First-principles data

Calculations on the (110) surface of PdSn4 [Ccce] (8.4 Å film) with r2SCAN yield a surface energy σ of 0.51 J m-2. With r2SCAN, we obtain for a neutral vacancy on the zirconium sublattice (site 1 of 2) in orthorhombic Zr3SiO8 [Cmmm] (24-atom cell) a total spin moment per cell of 4.002 μB and a maximum atom-resolved spin moment of 0.757 μB. Calculations on a neutral vacancy on the selenium sublattice (site 2 of 2) in monoclinic Cd6TeS3Se2 [Cm] (36-atom cell) with r²SCAN+D3(BJ)-ATM yield a calculated max. energy gap near E_F of 1.375 eV and a calculated E_gap (HOMO-LUMO) of 1.375 eV. With PBE, we obtain for oxygen at the nitrogen position (site 2 of 4) in trigonal ordered W0.5Mo0.5N [P3m1] (1 in 16) a near-Fermi-level density of states (DOS, window half-width ≈ 0.4 eV) of 0.435 states/eV per atom. With PBEsol+D3(BJ), we obtain for a (10-10) slab of GaN (gallium(III) nitride) (8.3 Å film) (remark: doubtful: it includes the strain energy of another functional's geometry) a surface energy σ of 2.32 J m-2. Calculations on a neutral Hf-on-Ti antisite (site 2 of 3) in HfTi6N7 [P-1] (28-atom cell) with r2SCAN yield a near-Fermi-level density of states (DOS, window half-width ≈ 0.4 eV) of 0.387 states/eV per atom. Calculations on a (010) slab of monoclinic NiPdCs4Sb4 [C2/m] (15.1 Å film) with HSEsol (remark: doubtful: the cells may differ in a second way, such as a distortion that only some of them made, so their differences needn't come from the stated change) yield a calculated VBM–CBM gap of 1.05 eV. With PBEsol, we obtain for the (10-10) surface of TiS [P63/mmc] (5.6 Å film) a surface energy σ of 1.17 J m-2. With revTPSS, we obtain for orthorhombic Sn4WTi [Fdd2] (remark: doubtful: it includes the strain energy of another functional's geometry) a ΔH_f of -0.17 eV atom⁻¹. Calculations on a (100) slab of rutile-type palladium(II) fluoride (4.8 Å film) with vdW-DF-cx yield a near-Fermi-level density of states (DOS, window half-width ≈ 0.2 eV) of 0.895 states/eV per atom. With r2SCAN, we obtain for a slab model of the (100) surface of MoWTa (about 8 Å thick (on the ordered crystal's own axes), with Ti for the outermost Mo) a near-Fermi-level density of states (DOS, window half-width ≈ 0.2 eV) of 0.936 states/eV per atom. Calculations on cubic tricesium hexafluoroaluminate [Fm-3m] with PBEsol yield a ΔH_f of -3.16 eV atom⁻¹.